DFT results

With ωB97M-V/SMD//B3LYP-D4, we obtain for the aqueous cleavage of the Si-O bond of Si(OH)3-OAs(OH)2 (a cluster model of arsenic-doped oxide) by HF (3 further explicit waters, etchant at 1 mol/L, associative path) (remark: this method missed its lab check) an overall free-energy barrier ΔG‡ (25 °C, largest climb from the reactants or any earlier minimum) of 48.5 kJ/mol, a lg(k/s⁻¹) per bond from Eyring theory at 25 °C and c(etchant) = 1 mol/L of 4.3 and an Eyring log(k2/M⁻¹ s⁻¹) per bond at 25 °C and infinite dilution of 4.3.
Calculations on the F⁻-assisted Si–O hydrolysis step in the aqueous etching of SiO2 (modeled by the SiF3-OSiH3 cluster) (3 additional explicit water molecules, 1 M etchant, associative mechanism) with ωB97M-V/C-PCM//B3LYP-D4 (remark: this method missed its lab check) yield an overall free-energy barrier ΔG‡ (25 °C, largest climb from the reactants or any earlier minimum) of 66.0 kJ/mol and a lg(k/s⁻¹) per bond from Eyring theory at 25 °C and c(etchant) = 1 mol/L of 1.2.
With PBE0-D3(BJ)/SMD//B3LYP-D4, we obtain for the aqueous cleavage of the Si-O bond of Si(OH)3-OSiH3 (a cluster model of SiO2) by H3PO4 with H3O⁺ (3 further explicit waters, etchant at 1 mol/L, its parts already together, associative path) (remark: this method missed its lab check; a lower path may exist) an overall free-energy barrier ΔG‡ (25 °C, largest climb from the reactants or any earlier minimum) of 66.8 kJ/mol and a base-10 logarithm of the per-bond Eyring rate in s⁻¹ at 25 °C and a pre-associated etchant concentration of 1 mol L⁻¹ of 1.1.
Calculations on the aqueous cleavage of the Si-Br bond of SiH2(SiH3)-Br (a cluster model of silicon after a halogen's etch) by water (helped by HF) (3 further explicit waters, etchant at 1 mol/L, an alternative to the lowest path found, direct path with no adduct) with PBE0-D3(BJ)/SMD//B3LYP-D4 (remark: this method missed its lab check; rough, as a constrained structure stands in for a saddle) yield an overall free-energy barrier ΔG‡ (25 °C, largest climb from the reactants or any earlier minimum) of 41.4 kJ/mol.
Calculations on the aqueous oxidation of the Si-Si bond of SiH2(SiH3)-SiH3 (a cluster model of silicon) by H2SO5 (3 further explicit waters, etchant at 1 mol/L, its parts already together, one-step oxidation) with ωB97M-V/C-PCM//B3LYP-D4 (remark: this method missed its lab check) yield an overall free-energy barrier ΔG‡ (25 °C, largest climb from the reactants or any earlier minimum) of 145.1 kJ/mol and a base-10 logarithm of the per-bond Eyring rate in s⁻¹ at 25 °C and a pre-associated etchant concentration of 1 mol L⁻¹ of -12.6.
Calculations on the aqueous GeH(GeH3)2–H + H2O reaction (Ge–H cleavage, germanium cluster model) (direct mechanism in pure water, no adduct, 3 extra explicit H2O) with ωB97M-V/C-PCM//B3LYP-D4 (remark: this method missed its lab check; ωB97M-V's barriers for Ge and SiGe are far above those from measured etch rates) yield an overall free-energy barrier ΔG‡ (25 °C, largest climb from the reactants or any earlier minimum) of 199.9 kJ/mol and a lg(k/s⁻¹) per bond from Eyring theory in pure H2O at 25 °C of -22.2.
With PBE0-D3(BJ)/SMD//B3LYP-D4, we obtain for the aqueous Si(OSiH3)2(NH2)-OSiH3 + H3PO4 reaction (Si–O cleavage, silicon oxynitride cluster model) (explicit solvation by 3 further H2O, 1 mol dm⁻³ etchant, associative mechanism as an alternative to the lowest route found) (remark: this method missed its lab check) an overall free-energy barrier ΔG‡ (25 °C, largest climb from the reactants or any earlier minimum) of 55.0 kJ/mol.
Calculations on nucleophilic cleavage of the Ge–H bond in Ge(GeH3)(OH)2–H (a cluster model for Ge) by the F⁻ anion in aqueous media (3 additional explicit water molecules, 1 M etchant, associative mechanism) with PBE0-D3(BJ)/SMD//B3LYP-D4 (remark: this method missed its lab check; ωB97M-V's barriers for Ge and SiGe are far above those from measured etch rates) yield an overall free-energy barrier ΔG‡ (25 °C, largest climb from the reactants or any earlier minimum) of 137.0 kJ/mol and a lg(k/s⁻¹) per bond from Eyring theory at 25 °C and c(etchant) = 1 mol/L of -11.2.
With r²SCAN-D4/SMD//B3LYP-D4, we obtain for the aqueous-phase reaction of HF, aided by H3O⁺, with the silicon nitride model compound SiF3-N(SiH3)2 to break the Si–N bond (3 additional explicit water molecules, 1 M preassociated etchant, associative pathway) (remark: this method missed its lab check; ωB97M-V's Si-N barriers are far below those from measured etch rates) an overall free-energy barrier ΔG‡ (25 °C, largest climb from the reactants or any earlier minimum) of 47.1 kJ/mol and a base-10 logarithm of the per-bond Eyring rate in s⁻¹ at 25 °C and a pre-associated etchant concentration of 1 mol L⁻¹ of 4.5.
With ωB97M-V/SMD//B3LYP-D4, we obtain for the cleavage of the Si–N bond of the silicon nitride cluster model Si(NH2)(OH)2-NH2 by H3PO4 in aqueous solution (3 additional explicit water molecules, 1 M etchant, associative mechanism) (remark: this method missed its lab check; ωB97M-V's Si-N barriers are far below those from measured etch rates) an overall free-energy barrier ΔG‡ (25 °C, largest climb from the reactants or any earlier minimum) of 34.5 kJ/mol and a lg(k/s⁻¹) per bond from Eyring theory at 25 °C and c(etchant) = 1 mol/L of 6.7.
Calculations on the combined attack of HF and H3O⁺ on a Si(OSiH3)2F-OSiH3 cluster representing SiO2 with Si–O bond rupture in aqueous medium (3 additional explicit water molecules, 1 M preassociated etchant, associative pathway) with ωB97M-V/C-PCM//B3LYP-D4 (remark: this method missed its lab check) yield an overall free-energy barrier ΔG‡ (25 °C, largest climb from the reactants or any earlier minimum) of 82.1 kJ/mol and a base-10 logarithm of the per-bond Eyring rate in s⁻¹ at 25 °C and a pre-associated etchant concentration of 1 mol L⁻¹ of -1.6.
With ωB97M-V/SMD//B3LYP-D4, we obtain for the aqueous wet-etch step in which water, with help from HF, breaks the Si-O bond of the low-k OSG model Si(CH3)3-OSiH3 (direct mechanism with no adduct intermediate, 3 additional explicit waters, etchant concentration 1 mol/L) (remark: this method missed its lab check) an overall free-energy barrier ΔG‡ (25 °C, largest climb from the reactants or any earlier minimum) of 108.2 kJ/mol, a lg(k/s⁻¹) per bond from Eyring theory at 25 °C and c(etchant) = 1 mol/L of -6.2 and an Eyring log(k2/M⁻¹ s⁻¹) per bond at 25 °C and infinite dilution of -6.2.
With PBE0-D3(BJ)/SMD//B3LYP-D4, we obtain for the aqueous cleavage of the Si-N bond of Si(NH2)3-NH2 (a cluster model of silicon nitride) by HO2⁻ (keeping its O-O bond) (3 additional explicit water molecules, 1 M etchant, associative mechanism) (remark: this method missed its lab check; ωB97M-V's Si-N barriers are far below those from measured etch rates) an overall free-energy barrier ΔG‡ (25 °C, largest climb from the reactants or any earlier minimum) of 48.8 kJ/mol and a lg(k/s⁻¹) per bond from Eyring theory at 25 °C and c(etchant) = 1 mol/L of 4.2.
Calculations on Ge-Ge bond breaking by NH3 in aqueous germanium etching (cluster model GeH2(GeH3)-GeH3) (direct mechanism with no adduct intermediate, 3 additional explicit waters, etchant concentration 1 mol/L) with ωB97M-V/C-PCM//B3LYP-D4 (remark: this method missed its lab check; ωB97M-V's barriers for Ge and SiGe are far above those from measured etch rates) yield an overall free-energy barrier ΔG‡ (25 °C, largest climb from the reactants or any earlier minimum) of 163.5 kJ/mol and a lg(k/s⁻¹) per bond from Eyring theory at 25 °C and c(etchant) = 1 mol/L of -15.8.
With r²SCAN-D4/SMD//B3LYP-D4, we obtain for the aqueous SiF3-OPO(OH)2 + HF2⁻ reaction (Si–O cleavage, cluster model of phosphosilicate glass) (explicit solvation by 3 further H2O, 1 mol dm⁻³ etchant, associative mechanism as an alternative to the lowest route found) (remark: this method missed its lab check) an overall free-energy barrier ΔG‡ (25 °C, largest climb from the reactants or any earlier minimum) of 35.8 kJ/mol.
With ωB97M-V/SMD//B3LYP-D4, we obtain for aqueous-phase scission of the silicon–germanium bond in Si(GeH3)(OH)2-GeH3 (a molecular model for SiGe) by the H2F3⁻ ion (3 additional explicit water molecules, 1 M etchant, associative mechanism) (remark: this method missed its lab check; ωB97M-V's barriers for Ge and SiGe are far above those from measured etch rates) an overall free-energy barrier ΔG‡ (25 °C, largest climb from the reactants or any earlier minimum) of 43.7 kJ/mol, a lg(k/s⁻¹) per bond from Eyring theory at 25 °C and c(etchant) = 1 mol/L of 5.1 and an Eyring log(k2/M⁻¹ s⁻¹) per bond at 25 °C and infinite dilution of 5.1.
Calculations on the aqueous cleavage of the Si-Si bond of SiH(OSiH3)(SiH3)-SiH3 (a cluster model of silicon's native oxide) by F⁻ (explicit solvation by 3 further H2O, 1 mol dm⁻³ etchant, associative mechanism as an alternative to the lowest route found) with DLPNO-CCSD(T)/CBS//B3LYP-D4 plus ωB97M-V/SMD solvation (remark: this method missed its lab check; rough, as a constrained structure stands in for a saddle) yield an overall free-energy barrier ΔG‡ (25 °C, largest climb from the reactants or any earlier minimum) of 83.3 kJ/mol.
With DLPNO-CCSD(T)/CBS//B3LYP-D4 plus ωB97M-V/SMD solvation, we obtain for the SiH2(OH)-SnH3 + H2O2 reaction in water (Si–Sn bond oxidation, cluster model of SiGeSn) (extra explicit H2O: 3, etchant: 1 mol/L, reaction type: multistep oxidation) (remark: this method missed its lab check; a lower path may exist) an overall free-energy barrier ΔG‡ (25 °C, largest climb from the reactants or any earlier minimum) of 88.0 kJ/mol and a lg(k/s⁻¹) per bond from Eyring theory at 25 °C and c(etchant) = 1 mol/L of -2.6.
With r²SCAN-D4/SMD//B3LYP-D4, we obtain for the aqueous cleavage of the Si-C bond of Si(OH)3-CH2NH2 (a cluster model of a low-k film, as made or after a plasma) by F⁻ (3 additional explicit water molecules, 1 M etchant, associative mechanism) (remark: this method missed its lab check) an overall free-energy barrier ΔG‡ (25 °C, largest climb from the reactants or any earlier minimum) of 103.3 kJ/mol and a lg(k/s⁻¹) per bond from Eyring theory at 25 °C and c(etchant) = 1 mol/L of -5.3.
Calculations on the aqueous cleavage of the Si-N bond of Si(NH2)2(OH)-NHSiH3 (a cluster model of silicon nitride) by HF (3 further explicit waters, etchant at 1 mol/L, associative path) with r²SCAN-D4/SMD//B3LYP-D4 (remark: this method missed its lab check; probably overstates the barrier, as another protonated group would leave first; ωB97M-V's Si-N barriers are far below those from measured etch rates) yield an overall free-energy barrier ΔG‡ (25 °C, largest climb from the reactants or any earlier minimum) of 43.0 kJ/mol and a lg(k/s⁻¹) per bond from Eyring theory at 25 °C and c(etchant) = 1 mol/L of 5.3.
With ωB97M-V/SMD//B3LYP-D4, we obtain for the aqueous cleavage of the Si-Si bond of Si(SiH3)2(OH)-SiH3 (a cluster model of silicon) by F⁻ (4 further explicit waters, etchant at 1 mol/L, associative path) (remark: this method missed its lab check) an overall free-energy barrier ΔG‡ (25 °C, largest climb from the reactants or any earlier minimum) of 64.5 kJ/mol, a lg(k/s⁻¹) per bond from Eyring theory at 25 °C and c(etchant) = 1 mol/L of 1.5 and an Eyring log(k2/M⁻¹ s⁻¹) per bond at 25 °C and infinite dilution of 1.5.
With ωB97M-V/C-PCM//B3LYP-D4, we obtain for HF attack on a Si(CH3)3-NHSiH3 cluster representing SiCN with Si–N bond rupture in aqueous medium (3 additional explicit water molecules, 1 M etchant, associative mechanism) (remark: this method missed its lab check; ωB97M-V's Si-N barriers are far below those from measured etch rates) an overall free-energy barrier ΔG‡ (25 °C, largest climb from the reactants or any earlier minimum) of 65.2 kJ/mol and a lg(k/s⁻¹) per bond from Eyring theory at 25 °C and c(etchant) = 1 mol/L of 1.4.
Calculations on HF attack on a Ge(SiH3)F2-SiH3 cluster representing SiGe with Ge–Si bond rupture in aqueous medium (direct mechanism with no adduct intermediate, 3 additional explicit waters, etchant concentration 1 mol/L) with PBE0-D3(BJ)/SMD//B3LYP-D4 (remark: this method missed its lab check; ωB97M-V's barriers for Ge and SiGe are far above those from measured etch rates) yield an overall free-energy barrier ΔG‡ (25 °C, largest climb from the reactants or any earlier minimum) of 164.2 kJ/mol and a lg(k/s⁻¹) per bond from Eyring theory at 25 °C and c(etchant) = 1 mol/L of -16.0.
With LC-ωPBE-D3(BJ)/SMD//B3LYP-D4, we obtain for aqueous Si-Ge scission with F⁻ as the etching species (SiH(GeH3)F-GeH3 cluster for SiGe) (3 additional explicit water molecules, 1 M etchant, associative mechanism) (remark: this method missed its lab check; ωB97M-V's barriers for Ge and SiGe are far above those from measured etch rates) an overall free-energy barrier ΔG‡ (25 °C, largest climb from the reactants or any earlier minimum) of 65.2 kJ/mol and a lg(k/s⁻¹) per bond from Eyring theory at 25 °C and c(etchant) = 1 mol/L of 1.4.